tetragonal SrTiO3, Ti-site Pd, charge -2, spin 1, about Ci symmetry, nucleus: Ti with 6 O at 1.80 to 2.02 Å, 3.9 Å from the atom with the most spin, mean of 4 alike by HSE (remark: not checked against measurements; some of the distortion may be the host's own) → quadrupole coupling eQVzz/h of ⁴⁷Ti -28.4 MHz, field-gradient asymmetry η 0.18
a free-standing (011) film of 8 cation layers cut from non-polar orthorhombic (Pbcn) ZrO2, indexed on a 5.0 × 5.6 × 5.2 Å cell, bare by r²SCAN+rVV10 (remark: not checked against measurements; the Pbcn crystal isn't quite a minimum; it may have no barrier to the lower form; only metastable; the k-mesh can miss a band edge) → electron affinity (from the bulk band edge, mean of both faces) 1.29 eV
wurtzite ZnS with Ca on 25% of the cation sites, stress-free, one quasi-random Zn36Ca12S48 cell, single domain by DFT-LDA (remark: not checked against measurements) → piezoelectric constant e33 0.67 C/m², piezoelectric constant e31 -0.42 C/m², piezoelectric constant e15 -0.23 C/m², piezoelectric constant e31,f of a clamped film -0.71 C/m²
bare alpha-Al2O3 (0001), surface O atom (bonded to 2 Al, and to W of the adsorbate; 0.2 Å above the adsorbate-free surface's top heavy atom) beside reacted WOCl4 (split into Cl2OW (on Al and O) and 2 × Cl (on Al)), 0.73 nm⁻² coverage by r²SCAN on r²SCAN+rVV10 geometries (remark: other products may be lower) → Bader charge of O (ground state) -1.50 e, Bader charge of O (with the core hole, counting its charge) -0.91 e
amorphous As2Se3, reaction As-Se + HCl → As-Cl + H-Se of one molecule with one As-Se bond, at one 2.43 Å bond picked for a low transition state and for a low product, with the attacked As bonded to 3 Se, and the leaving Se to 2 As at an angle of 88° to the bond by r²SCAN on r²SCAN+rVV10 geometries (remark: the same calculation in r2SCAN+rVV10 missed its lab check on reaction energies; a learned potential made the glass) → reaction energy (from the free gas and the empty glass, negative if favourable) 0.03 eV
hydroxylated rutile SnO2(110), with 4.7 terminal OH and 4.7 bridging OH per nm², reaction O-H* + Sn(NEtMe)4 → O-Sn(NEtMe)3* + HNEtMe (first ligand exchange), 1.29 nm² cell by r²SCAN+rVV10 (remark: this method missed its lab check on barriers; a barrierless path may exist; a lower path may exist; other bonds change too; sensitive to the slab's thickness) → overall barrier (largest rise from any state to a later one, desorption included) 1.01 eV
MgO(111) (hydroxylated, initial bridging OH: 13.1 nm⁻², HCl adsorbed: 2.2 nm⁻²), 0.92 nm² slab cell by RPBE//r²SCAN+rVV10 → shift of the vacuum level from the unmodified surface (against the potential deep in the slab) 2.58 eV
fluorinated β-Ga2O3(010), with 11.6 F per nm², ligand transfer F* + CH3COCl → Cl* + CH3COF, which hands Cl to a top Ga atom (originally bonded to 3 F and 2 O), 1.37 nm² cell by HSE06-D3(BJ)//r²SCAN+rVV10 (remark: not checked against measurements; the surface is metastable, as it has a lower form) → adsorption energy before reaction (negative if bound) -1.10 eV
amorphous Zn2SiO4, reaction Si-O + H2 → Si-H + H-O of one molecule with one Si-O bond, at one 1.68 Å bond picked as typical, with the attacked Si bonded to 4 O, and the leaving O to 1 Si and 3 Zn at angles of 87°, 108° and 108° to the bond, at the transition state by r²SCAN+rVV10 (remark: a learned potential made the glass; other bonds change too; reducing the cations instead may be far more favourable; the highest of 2 saddles) → Bader charge of the attacked Si 3.10 e, Bader charge of the leaving O -1.28 e, Bader charge of the molecule's attacking H -0.64 e, Bader charge of the transferred H 0.62 e
amorphous 3:2:1 indium-gallium-zinc oxide, Ga atom (neighbours O at 1.83, 1.85 and 1.91 Å; H at 1.59 Å; nearest metal Zn at 3.08 Å; 1.59 Å from the defect) at interstitial H (charge -1; as H on metal; nearest metals Ga at 1.6 Å, In at 2.3 Å, Zn at 2.7 Å, In at 2.8 Å and In at 3.3 Å) by r²SCAN (remark: not checked against measurements; a learned potential made the glass; usually not the lowest form at this charge; without the cell's charged background, about 0.2 eV higher per unit of positive charge; with the core hole its sign may differ) → initial-state Ga 1s binding-energy shift (relative to its element's mean in the defect-free film) 0.02 eV, initial-state Ga 1s binding-energy shift (relative to the same atom without the defect) -0.32 eV
short-circuited Mo(110)/wurtzite Al0.67Sc0.33N(0001)/Mo(110) capacitor, 8 cation planes thick, ordered alloy with zigzag chains of the rarer cation, bcc Mo strained to fit the film, abrupt single-domain model, with 1/3 H added for each outermost cation at its top interface by PBEsol with a finer k-mesh on r²SCAN+rVV10 geometries (remark: not checked against measurements) → energy difference between the polarities (polarized up minus down) -0.33 J/m²
cubic SiC (#216), interstitial Si at the Si core of the Lomer edge dislocation, Burgers vector 1/2⟨110⟩, line along ⟨110⟩, glide plane (001), core structure: 5/7 ring, one defect per 12.3 Å of line by HSE06 on r²SCAN geometries (remark: the same calculation in r2SCAN missed its lab check in Si; an electronic state is unsure; the crystal between the cell's cores is strongly sheared) → binding energy to the dislocation (positive if they attract, Fermi level 0.34 eV above the valence band) 4.82 eV, binding energy to the dislocation (positive if they attract, Fermi level 2.18 eV above the valence band) 7.88 eV
diffusion of F along the coincidence interface between Cu(111) and N-terminated TiN(111), domain-matched at 4:3 surface unit cells, 30° twist, TiN carrying strains of -2.4% and -2.4% by RPBE (remark: the same calculation in r2SCAN missed its lab check; an idealized interface) → energy of the substitutional F above the most stable state of F there 0.09 eV, energy of the pair of substitutional F and a vacancy on Cu sites above the most stable state of F there 0.00 eV
gaseous SrH, name: strontium monohydride by binary-encounter-Bethe (BEB) theory on G0W0 levels//ωB97X-D3(BJ) (remark: this method missed its lab check) → peak total electron-impact ionization cross section 7.75 Å²
amorphous HfSiO4, reaction Si-O + HBr → Si-Br + H-O of one molecule with one Si-O bond, at one 1.6 Å bond picked for a low transition state and for a low product, with the attacked Si bonded to 4 O, and the leaving O to 2 Si at an angle of 130° to the bond by r²SCAN+rVV10 (remark: a learned potential made the glass; other bonds change too) → zero-point correction to the energy of the molecule beside the bond before it reacts (relative to the free gas and the empty glass) 0.06 eV
the reaction ZrCl4(g) + 5 [Al(CH3)2Cl]2(g) → ZrAl3(s) + 7 Al(CH3)Cl2(g) + 13 CH3(g) by RPBE//rev-vdW-DF2 (remark: this method missed its lab check, putting depositions too far uphill) → electronic reaction energy 26.63 eV, reaction free energy with each gas at 1 bar (200 °C) 15.16 eV, reaction free energy with each gas at 1 bar (300 °C) 13.09 eV, reaction free energy with each gas at 1 bar (400 °C) 11.04 eV
amorphous indium zinc oxide with an atomic In:Zn ratio of 5:1, O atom (bonded to 3 In and 1 Zn; 3.69 Å from the defect) at an O vacancy (charge +2; the missing O was bonded to 4 In; nearest metals In at 2.4 Å, In at 2.4 Å, In at 2.5 Å, In at 2.6 Å and Zn at 3.7 Å) by r²SCAN (remark: not checked against measurements; a learned potential made the glass; without the cell's charged background, about 0.2 eV higher per unit of positive charge; with the core hole its sign may differ) → initial-state O 1s binding-energy shift (relative to its element's mean in the defect-free film) -0.04 eV, initial-state O 1s binding-energy shift (relative to the same atom without the defect) 0.12 eV
Al(N(CH3)2) adsorbed on Al/Co-terminated CoAl(110) precovered with 14.3 Al per nm², slab cell with a surface area of 0.91 nm² by r²SCAN+rVV10//rev-vdW-DF2 (remark: the same calculation in rev-vdW-DF2 missed its lab check on clean surfaces; the slab's lower magnetic state isn't used) → formation energy (against Al(s), CH4(g), NH3(g) and H2(g)) 0.81 eV, change in adsorption energy from the clean surface (positive if weaker) 0.69 eV
a free-standing (101) film of 6 cation layers cut from anatase (I41/amd) TiO2, 2×1 cell, bare, doped with 2 Y for Ti and 1 O vacancy per 39 Å² cell, dopants in the second cation layer by r²SCAN+rVV10 (remark: not checked against measurements) → mean effective coordination number of Y 5.55, mean bond length of Y 2.255 Å, mean Bader charge of Y 2.26 e, shortest distance from Y to Y 3.49 Å, shortest distance from Y to O vacancy 0.74 Å, mean change in the bond vectors far from the dopants 0.04 Å
hexagonal Ta2AlC (#194), Al-site Os by r²SCAN → magnetic moment of Os 0 μB, relaxation volume 0.9 Å³, shortest Os-Ta distance 2.83 Å, shortest Os-Al distance 2.90 Å
a parallel bilayer of GaSe-type AlSe on GaSe in AbbA BccB stacking, sites lettered from the bottom, anions in capitals, strained to a common lattice by optB86b-vdW (remark: not checked against measurements; sensitive to the choice of valence shells) → interlayer spacing between the facing atomic planes 3.248 Å
cubic TaC (#225), migration of the Fe interstitial by PBEsol on r²SCAN geometries (remark: not checked against measurements) → migration barrier (in all three dimensions) 2.12 eV, solution energy at the highest saddle (against bulk Fe) 7.22 eV
SiHN(C(CH3)(NCH3))(CH3) adsorbed on a cobalt/silicon-terminated CoSi2(110) slab by rev-vdW-DF2 → N-Si bond length within the adsorbate 1.71 Å, Si-H bond length within the adsorbate 1.50 Å
CH3 adsorbed on Al-terminated Al3Ta(110) precovered with 8.6 Cl per nm², 1.4 nm² cell by rev-vdW-DF2 (remark: this method missed its lab check on clean surfaces; the surface itself rearranges; the layer rearranges into a lower form than its reference; may include a further rebuilding of the surface) → adsorption energy (negative if bound) -1.21 eV, change in adsorption energy from the clean surface (positive if weaker) 0.92 eV
gas-phase reaction Y(Me-amd)3 + H2O → Y(OH)(Me-amd)2 + HMe-amd, Me-amd: N,N'-dimethylacetamidinato by transition-state theory on ωB97M(2)//PBE0-D3(BJ) (remark: not checked against measurements; the saddle lies below the separated products; the reactants first form a complex; the barrier from the reactants' complex may be much higher) → log10 of the rate per molecule in s⁻¹ under 100 Pa of the co-reactant (400 °C) 6.4
Si3Ge (P-4m2) with Te on 3.12% of the Ge sites (3.8×10²⁰ cm⁻³), ordered alloy, periodic array of neutral dopants, at the undoped r2SCAN lattice, no spin-orbit coupling by LAK on r²SCAN geometries (remark: not checked against measurements; the sampled k-points may miss some valleys) → Fermi level above the conduction band edge (undoped host with as many electrons in jellium) 0.360 eV
clean (110)-oriented molybdenum surface, one impact of a neutral 25 eV He atom, normal impact on a slab at 0 K, aimed 0.1 Å away from the topmost Mo, with a top Mo atom 0.10 Å off the incident axis and another Mo, 2.1 Å deep, 1.47 Å off it, taken when the force acting on the projectile is strongest by r²SCAN+rVV10 on r²SCAN geometries (remark: not checked against measurements; one trajectory, not a mean) → potential energy (relative to the slab at rest and the projectile far away) 23.84 eV
monoclinic HfO2, Hf-site Zr paired with Hf-site Lu, charge +1, spin 1, about C1 symmetry, nucleus: O with 2 Hf at 2.11 to 2.27 Å and 1 Lu at 2.25 Å, with the most spin by r²SCAN on HSE06 geometries (remark: in a test radical the isotropic part was over 25% off the all-electron value) → isotropic ¹⁷O hyperfine coupling a -39.6 MHz, axial ¹⁷O hyperfine coupling b (A∥ = a + 2b) -47.6 MHz
amorphous In-Ga oxide (In:Ga = 1:1), O atom (neighbours Ga at 1.94 Å (which has 3 O), In at 2.13 Å (5 O), In at 2.17 Å (6 O); 2.64 Å from the defect) at an O vacancy holding one H (charge -1; as H on metal; the missing O was bonded to 2 In and 2 Ga; nearest metals Ga at 1.9 Å, In at 2.1 Å, In at 2.2 Å, Ga at 2.3 Å and Ga at 3.6 Å) by r²SCAN (remark: not checked against measurements; a learned potential made the glass; metals trap two of the electrons, and in HSE06 such forms are almost never as stable as charge +1; without the cell's charged background, about 0.2 eV higher per unit of positive charge; with the core hole its sign may differ) → initial-state O 1s binding-energy shift (relative to its element's mean in the defect-free film) -0.66 eV, initial-state O 1s binding-energy shift (relative to the same atom without the defect) -1.21 eV
the gas-phase protolysis MoF5 + (CH3)3CNH2 → Mo((CH3)3CNH)F4 + HF by ωB97X-D3(BJ) → Mo-F distance (reacting bond in the first reactant) 1.81 Å, Mo-F Mayer bond order (reacting bond in the first reactant) 0.96, Hirshfeld charge on the Mo in the first reactant 1.08 e, H-N distance (reacting bond in the second reactant) 1.02 Å, H-N Mayer bond order (reacting bond in the second reactant) 0.99
Σ59 (553)[1-10] symmetric tilt grain boundary in rock-salt TiN by RPBE (remark: not checked against measurements) → work of separation 2.65 J/m²
the second intermediate in the aqueous cleavage of the Si-O bond of SiF3-OAl(OH)3⁻ (a cluster model of a silicate of Al) by H3PO4, 3 further explicit waters, etchant at 1 mol/L, associative path; at this point: adduct by B3LYP-D4/C-PCM → Si-O distance (bond to the leaving group) 1.709 Å